DFT-PBEsol gives lithium metaborate in No. 33 (window: 770 1250) a strength of the strongest infrared line between 770 and 1250 cm⁻¹ of 695 km/mol per formula unit, a strength per volume of all the infrared lines between 770 and 1250 cm⁻¹ of 82.07 km/mol per Å³, a share of the strongest infrared line between 770 and 1250 cm⁻¹ in the strength of all of 21 % and a highest vibration at Γ, without the longitudinal shift of 1108 cm⁻¹.

DFT-r2SCAN predicts that NaMg2Au in No. 225 has a formation energy of -0.29 eV per atom.

HSE06+D3 gives ThZn2C2 in No. 164 a calculated band gap of 1.47 eV.

PBEsol with the coupling to phonons predicts that Ir4Te7Se in P3m1 has a Sommerfeld coefficient γ of 30.31 mJ/(mol K²).

Experiment gives ZrBr4 (Pa-3) a cohesive energy of 3.75 eV per atom (heats of formation). Experiment gives ZrBr4 (phase not stated) a density of 3.98 g/cm³ (cubic). r2SCAN+rVV10 predicts that zirconium tetrabromide in No. 14 has a density of 4.41 g/cm³, an energy above competing phases of 78 meV/atom and a cohesive energy of 3.89 eV/atom.

Boltzmann equation in r2SCAN+D4 gives NbO2I in No. 62 a mean lattice thermal conductivity at 300 K by the Boltzmann equation in r2SCAN of 8.01 W/(m K).

r2SCAN+rVV10 predicts that HfRuSb in No. 216 has a density of 10.85 g/cm³, an energy above competing phases of 79 meV/atom, a cohesive energy of 5.99 eV/atom and a states at Fermi level of 1.11 per eV per atom.

r2SCAN+rVV10 predicts that BaIn2Te4 in No. 82 has a hole mass in the heaviest direction of 1.22 mₑ, a holes' distance to the next band at their edge of 0.44 eV, an electrons' least distance to the next band, among the states near their edge of 1.29 eV and a holes' least distance to the next band, among the states near their edge of 0.34 eV.

PET-OMat, anharmonic (SCPH), on a structure that the potential relaxed and DFT didn't gives dithallium tritelluride in No. 15 (temperature: 600) a lowest static frequency in the superlattice at 600 K by SCPH in a learned potential of 9 cm⁻¹, a static frequency of the softest mode that doubles the cell at 600 K by SCPH in a learned potential of 11 cm⁻¹, a static frequency of the lowest optical mode at Γ at 600 K by SCPH in a learned potential of 17 cm⁻¹, a static frequency of the lowest optical mode at Γ, if it's polar, at 600 K by SCPH in a learned potential of 17 cm⁻¹, an anharmonicity σ at 600 K by SCPH in a learned potential of 0.57 and a volume at 600 K by SCPH in a learned potential of 37.48 Å³ per atom.

r2SCAN+rVV10 gives SrCa2I6 in No. 149 a density of 4.08 g/cm³, an energy above competing phases of 44 meV/atom and a cohesive energy of 3.51 eV/atom.

DFT-PBEsol gives Nb9C8 in No. 162 a formation energy of -0.66 eV per atom.

DFT-r2SCAN gives LuMgPd2 in Fm-3m a resistivity at 300 K of a square wire 8 nm wide in r2SCAN of 16.0 μΩ cm.

r2SCAN+D4 gives YTeCl in No. 11 a volume of 35.0 Å³ per atom.

DFT-r2SCAN gives LiMgIn4 in No. 123 a magnetic moment of 0.00 μB per atom.

DFT-r2SCAN predicts that ordered Ba0.5Sr0.5Cu2 in No. 191 has a volume of 23.2 Å³ per atom.

r2SCAN, static, by perturbation theory predicts that potassium cyanate in No. 46 has a powder-averaged static d of 0.69 pm/V and a largest static d for like polarisations of 1.12 pm/V.